Calculated properties

At the r2SCAN+rVV10 level, the band of the wag of CH2 bonded to C and Si (one mode per cell) at the reacting site after the step O-H* + Si(nPr)Cl3 → O-Si(nPr)Cl2* + HCl on amorphous SiO2 surface model (OH coverage = 4.1 nm⁻²) (cell covering 1.5 square nanometres) (remark: one small patch, and a learned potential made the glass; the product may have lower forms) shows a relative contribution of the named vibration to the band of 67 %.

According to r2SCAN+rVV10, the band of the torsion of CH3 bonded to N (mixed with the torsion of CH3 bonded to C; 2 modes per cell) at the reacting site after the step N-H* + Hf(NEtMe)4 → N-Hf(NEtMe)3* + HNEtMe on (0001) surface of β-Si3N4 bearing 6.0 NH2 and 6.0 NH per square nanometer (cell covering 1.5 square nanometres) (remark: the product may have lower forms; less sure, as it couples to atoms that were held) has a relative contribution of the named vibration to the band of 36 %.

According to r2SCAN+rVV10, the band of the twist of GeH2 bonded to two Si (mixed with the wag of GeH2 bonded to two Si; 2 modes per cell) at the reacting site before the step H* + H* → H2(g) (with one atom from each of two neighbouring top atoms that aren't dimerised (GeH-H and GeH-H); each site atom also has an outer H) on Si(001)(2×1)-H (cell covering 2.4 square nanometres) has a relative contribution of the named vibration to the band of 74 %.

According to r2SCAN+rVV10, the band of the bend of OH bonded to Hf (one mode per cell) at the reacting site before the step O-H* + WF6 → O-WF5* + HF on hydroxylated m-HfO2(-111) surface (OH coverage: 2.3 nm⁻² terminal, 2.3 nm⁻² bridging) (cell covering 1.3 square nanometres) has a relative contribution of the named vibration to the band of 78 %.

According to r2SCAN+rVV10, the band of the rock of CH3 bonded to Si (mixed with the bend of OH bonded to two Al; the highest in wavenumber of 3 such; 4 modes per cell) at the reacting site after the step O-H* + SiMe3(NMe2) → O-SiMe3* + HNMe2 on (0001)-oriented α-Al2O3 with a hydroxylated surface (15.3 bridging OH sites/nm²) (cell covering 1.4 square nanometres) (remark: the product may have lower forms) has a relative contribution of the named vibration to the band of 57 %.